{"compound": "SrCa2LaNi", "space_group": "P4/mmm, no. 123", "method": "r²SCAN", "lattice constant a [Å]": 5.850, "lattice constant c [Å]": 5.329, "density [g/cm³]": 3.328, "mean distance to the nearest neighbour [Å]": 3.027, "shortest distance from Sr to its first shell of neighbours [Å]": 3.956, "longest distance from Sr to its first shell of neighbours [Å]": 4.136}
{"compound": "PtSnTe3S", "space_group": "P3m1, no. 156", "method": "SCAN+rVV10", "volume [Å³ per atom]": 25.4}